PET-OMat-S (machine-learned potential) predicts that W4RuRhAl6 in P-3m1 has a bulk modulus of 188 GPa.
PET-OMat-S (machine-learned potential) predicts that Co6BGe2 in P-62m has a bulk modulus of 189 GPa.
DFT-PBEsol predicts that Ba5Cd in C2/m has a bulk modulus of 11 GPa.
DFT (r2SCAN) gives LiAg3 in Pm-3m (on the lattice of PtAg3) a bulk modulus of 74 GPa.
SevenNet-l3i5 (machine-learned potential) predicts that Cs2AgIrCl6 in Fm-3m has a bulk modulus of 29 GPa.
rVV10 gives PbFBr in Cmcm (started as Cmcm) a bulk modulus of 23 GPa.
PET-MAD-S 1.6 (machine-learned potential) predicts that In2Al5P4As3 in R3m has a bulk modulus of 70 GPa.
DFT-PBEsol gives Cd3SnSe3Te in Amm2 a bulk modulus of 63 GPa.
DFT (r2SCAN) predicts that Sc3PtCu2 in P4/mmm has a bulk modulus of 110 GPa.
vdW-DF2 gives Cu7Sn in Fm-3m a bulk modulus of 105 GPa.
PET-OMat-S (machine-learned potential) gives MgZn3Te4 in P-4m2 a bulk modulus of 40 GPa.
PET-OMat-S (machine-learned potential) gives NbRu6Si5 in Cmmm a bulk modulus of 239 GPa.
SevenNet-0 (machine-learned potential) gives Ba2Cu3O5 in Immm a bulk modulus of 102 GPa.
PET-OMat-S+D3(BJ) (machine-learned potential) predicts that Rb2CaMgBi2 in P-4m2 has a bulk modulus of 19 GPa.
PET-OMat-S (machine-learned potential) predicts that Ni5GeSi in P4/mmm has a bulk modulus of 184 GPa.
PET-OMat-S (machine-learned potential) gives HfTi2Si3 in P-1 a bulk modulus of 147 GPa.
r²SCAN+D3(BJ) predicts that 1T-tantalum disulfide has a bulk modulus of 50 GPa.
hybrid DFT (HSE06) predicts that VCu in Pm-3m (on the lattice of VRu) has a bulk modulus of 150 GPa.
hybrid DFT (HSE06) predicts that Sr2PtAuIn12 in I4/mmm has a bulk modulus of 51 GPa.
DFT (r2SCAN) predicts that Al2Te3 (aluminum telluride) in I4_1md has a bulk modulus of 21 GPa.
DFT-PBEsol predicts that MoMnFeGa in F-43m has a bulk modulus of 258 GPa.
DFT-PBEsol predicts that NbIrCo in P6_3/mmc has a bulk modulus of 289 GPa.
rVV10 gives HgInTeI in P3m1 a bulk modulus of 23 GPa.
PET-OMat-S (machine-learned potential) gives Be8ZrTa3 in Fmmm a bulk modulus of 152 GPa.
SevenNet-0 (machine-learned potential) gives Pt3Ag2Cu2 in I4mm a bulk modulus of 157 GPa.
DFT-PBEsol predicts that Ru7Co in Fm-3m has a bulk modulus of 333 GPa.
PET-OMat-S (machine-learned potential) gives ordered GeS0.25Se0.75 in Cmmm a bulk modulus of 54 GPa.
DFT (r2SCAN) gives Ti5In3 in Cmmm a bulk modulus of 108 GPa.
MACE-MPA-0 (machine-learned potential) gives FeBSi in C2/m a bulk modulus of 136 GPa.
PET-OMat-S (machine-learned potential) gives Ni3Ga2Se2 in R-3m a bulk modulus of 79 GPa.
PET-OMat-S (machine-learned potential) gives CoNi4Fe3 in Cmm2 a bulk modulus of 173 GPa.
hybrid DFT (HSE06) predicts that CaLaSe2 in P4/mmm has a bulk modulus of 63 GPa.